Simulation summary

[r²SCAN] amorphous Ga-Zn-O with Ga:Zn = 2:1, Zn atom (bonded to 4 O at 1.89 to 2.03 Å), no defects, quench #5 (remark: such values missed their lab check; a learned potential made the glass): quadrupole coupling C_Q of ⁶⁷Zn = -22.8 MHz, field-gradient asymmetry η = 0.29
[HSE06 on r²SCAN geometries] amorphous 2:1:3 indium-gallium-zinc oxide, Zn atom (neighbours O at 1.87, 1.94, 1.97 and 2.03 Å; nearest metal Zn at 2.77 Å; 3.44 Å from the defect) at an O vacancy (charge +2; the missing O was bonded to 1 In and 3 Zn; nearest metals Zn at 1.9 Å, Zn at 2.1 Å, In at 2.5 Å, Zn at 2.6 Å and Zn at 3.1 Å) (remark: such values missed their lab check; a learned potential made the glass): quadrupole coupling C_Q of ⁶⁷Zn = -17.7 MHz, field-gradient asymmetry η = 0.31
[LAK on r²SCAN geometries] amorphous In-Zn-O with In:Zn = 1:5, Zn atom (bonded to 4 O; 3.71 Å from the defect) at an O vacancy (charge +2; the missing O was bonded to 4 Zn; nearest metals Zn at 1.7 Å, Zn at 2.4 Å, Zn at 2.7 Å, Zn at 2.9 Å and In at 3.1 Å) (remark: such values missed their lab check; a learned potential made the glass; includes a lasting rearrangement of the glass): quadrupole coupling C_Q of ⁶⁷Zn = 19.7 MHz
[LAK on r²SCAN geometries] amorphous Ga-Zn-O with Ga:Zn = 1:5, Zn atom (bonded to 4 O; 3.25 Å from the defect) at an O vacancy holding one H (charge +1; as H on metal; the missing O was bonded to 1 Ga and 2 Zn; nearest metals Ga at 1.8 Å, Zn at 1.9 Å, Zn at 2.4 Å, Zn at 3.3 Å and Zn at 3.6 Å) (remark: such values missed their lab check; a learned potential made the glass; the sign means little, as η is near 1): quadrupole coupling C_Q of ⁶⁷Zn = -25.9 MHz
[HSE06 on r²SCAN geometries] amorphous In-Zn-O with In:Zn = 1:2, Zn atom (bonded to 3 O; to 4 O without the defect; 1.70 Å from the defect) at an O vacancy (charge 0; the missing O was bonded to 3 Zn; nearest metals Zn at 1.5 Å, Zn at 1.7 Å, Zn at 1.7 Å, Zn at 2.9 Å and Zn at 3.2 Å) (remark: such values missed their lab check; a learned potential made the glass): quadrupole coupling C_Q of ⁶⁷Zn = -22.1 MHz
[HSE06 on r²SCAN geometries] amorphous In-Ga-Zn oxide (In:Ga:Zn = 1:3:2), Zn atom (bonded to 5 O; 3.79 Å from the defect) at an O vacancy holding one H (charge -1; as H on metal; the missing O was bonded to 2 In, 1 Ga and 1 Zn; nearest metals Ga at 2.1 Å, In at 2.2 Å, Zn at 2.2 Å, In at 2.4 Å and Zn at 3.2 Å) (remark: such values missed their lab check; a learned potential made the glass; it may ionize in a larger cell; metals trap two of the electrons, and in HSE06 such forms are almost never as stable as charge +1): quadrupole coupling C_Q of ⁶⁷Zn = 26.5 MHz
[HSE06 on r²SCAN geometries] amorphous Ga-Zn-O with Ga:Zn = 1:2, Zn atom (bonded to 4 O at 1.96 to 2.04 Å), no defects, quench #5 (remark: such values missed their lab check; a learned potential made the glass): quadrupole coupling C_Q of ⁶⁷Zn = 23.8 MHz
[r²SCAN] amorphous 1:4:1 indium-gallium-zinc oxide, Zn atom (bonded to 4 O; 3.57 Å from the defect) at an O vacancy with one H 2.0 Å away (charge -1; as H on metal; the missing O was bonded to 1 In and 2 Ga; the metals nearest to the vacant site are Ga at 1.5 Å, In at 1.6 Å, Ga at 2.3 Å, Ga at 3.3 Å and Zn at 3.6 Å) (remark: such values missed their lab check; a learned potential made the glass; metals trap two of the electrons, and in HSE06 such forms are almost never as stable as charge +1): quadrupole coupling C_Q of ⁶⁷Zn = 30.9 MHz, field-gradient asymmetry η = 0.39
[HSE06 on r²SCAN geometries] amorphous 1:3:6 indium-gallium-zinc oxide, Zn atom (bonded to 4 O at 1.92 to 2.04 Å), no defects, quench #5 (remark: such values missed their lab check; a learned potential made the glass): quadrupole coupling C_Q of ⁶⁷Zn = 21.9 MHz
[r²SCAN] amorphous In-Zn-O with In:Zn = 5:1, Zn atom (bonded to 4 O at 1.92 to 2.07 Å), no defects, quench #6 (remark: such values missed their lab check; a learned potential made the glass): quadrupole coupling C_Q of ⁶⁷Zn = -22.7 MHz, field-gradient asymmetry η = 0.57
[r²SCAN] amorphous 2:3:1 indium-gallium-zinc oxide, Zn atom (bonded to 4 O at 1.94 to 2.10 Å), no defects, quench #4 (remark: such values missed their lab check; a learned potential made the glass): quadrupole coupling C_Q of ⁶⁷Zn = 21.3 MHz, field-gradient asymmetry η = 0.39
[r²SCAN] amorphous In-Zn oxide (In:Zn = 1:1), Zn atom (bonded to 4 O; 2.75 Å from the defect) at an O vacancy holding two H (charge +2; as one H on metal and a hydroxyl; the missing O was bonded to 3 In; nearest metals In at 1.9 Å, In at 2.3 Å, In at 2.7 Å, Zn at 3.3 Å and Zn at 3.4 Å) (remark: such values missed their lab check; a learned potential made the glass; includes a lasting rearrangement of the glass): quadrupole coupling C_Q of ⁶⁷Zn = 23.8 MHz, field-gradient asymmetry η = 0.73
[LAK on r²SCAN geometries] amorphous In-Zn-O with In:Zn = 1:3, Zn atom (with a share of the trapped electrons; neighbours O at 1.94, 2.08 and 2.11 Å; nearest metal Zn at 2.45 Å; 2.38 Å from the defect) at interstitial H (charge -1; as a hydroxyl; nearest metals Zn at 2.4 Å, Zn at 2.4 Å, Zn at 2.7 Å, Zn at 2.8 Å and Zn at 2.9 Å) (remark: such values missed their lab check; a learned potential made the glass; it may ionize in a larger cell; metals trap two of the electrons, and in HSE06 such forms are almost never as stable as charge +1; includes a lasting rearrangement of the glass): quadrupole coupling C_Q of ⁶⁷Zn = -23.5 MHz, field-gradient asymmetry η = 0.71
[r²SCAN] a-InGaZnO4 model prepared by cooling at 3 K/ps, Zn atom (bonded to 5 O at 1.92 to 2.17 Å), no defects, quench #6 (remark: such values missed their lab check; a learned potential made the glass; the sign means little, as η is near 1): quadrupole coupling C_Q of ⁶⁷Zn = -14.2 MHz, field-gradient asymmetry η = 0.92
[r²SCAN] amorphous 5:1:6 indium-gallium-zinc oxide, Zn atom (bonded to 4 O; 3.24 Å from the defect) at an O vacancy (charge +2; the missing O was bonded to 2 In and 2 Zn; nearest metals Zn at 2.1 Å, In at 2.2 Å, In at 2.3 Å, Zn at 2.4 Å and Zn at 3.2 Å) (remark: such values missed their lab check; a learned potential made the glass): quadrupole coupling C_Q of ⁶⁷Zn = 18.3 MHz, field-gradient asymmetry η = 0.27
[r²SCAN] amorphous Ga-Zn-O with Ga:Zn = 1:1, Zn atom (bonded to 4 O at 1.91 to 2.22 Å), no defects, quench #8 (remark: such values missed their lab check; a learned potential made the glass): quadrupole coupling C_Q of ⁶⁷Zn = 25.9 MHz, field-gradient asymmetry η = 0.69
[HSE06 on r²SCAN geometries] amorphous In-Zn-O with In:Zn = 2:1, Zn atom (bonded to 4 O; 2.48 Å from the defect) at interstitial H (charge +1; as a hydroxyl; nearest metals Zn at 2.5 Å, In at 2.6 Å, In at 2.6 Å, Zn at 2.7 Å and In at 2.8 Å) (remark: such values missed their lab check; a learned potential made the glass): quadrupole coupling C_Q of ⁶⁷Zn = 23.8 MHz
[r²SCAN] amorphous In-Ga-Zn oxide (In:Ga:Zn = 5:1:3), Zn atom (bonded to 4 O at 1.94 to 2.06 Å), defect-free, quenched sample 6 (remark: such values missed their lab check; a learned potential made the glass): quadrupole coupling C_Q of ⁶⁷Zn = 19.6 MHz, field-gradient asymmetry η = 0.35
[LAK on r²SCAN geometries] amorphous In-Ga-Zn oxide (In:Ga:Zn = 1:1:4), Zn atom (bonded to 4 O; 3.60 Å from the defect) at interstitial H (charge -1; as H on metal; nearest metals Zn at 1.7 Å, In at 2.0 Å, Zn at 2.8 Å, In at 3.3 Å and Zn at 3.4 Å) (remark: such values missed their lab check; a learned potential made the glass; usually not the lowest form at this charge): quadrupole coupling C_Q of ⁶⁷Zn = 30.9 MHz
[r²SCAN] amorphous 3:1:2 indium-gallium-zinc oxide, Zn atom (bonded to 4 O; 3.93 Å from the defect) at an O vacancy holding one H (charge -1; as H on metal; the missing O was bonded to 3 In and 1 Ga; nearest metals In at 2.0 Å, Ga at 2.1 Å, In at 2.2 Å, In at 2.2 Å and Zn at 3.3 Å) (remark: such values missed their lab check; a learned potential made the glass; it may ionize in a larger cell; metals trap two of the electrons, and in HSE06 such forms are almost never as stable as charge +1; the sign means little, as η is near 1): quadrupole coupling C_Q of ⁶⁷Zn = -11.0 MHz, field-gradient asymmetry η = 0.96